According to r2SCAN, an interstitial hydrogen atom (H_i) in bromellite (beryllium oxide) (charge +1, atom: Be with 4 O at 1.59 to 1.72 Å and 3 Be at 2.16 Å, 1.8 Å from the defect) has a ground-state q_Bader(Be) of 1.71 e and a change in Be Bader charge relative to the perfect crystal of -0.01 e.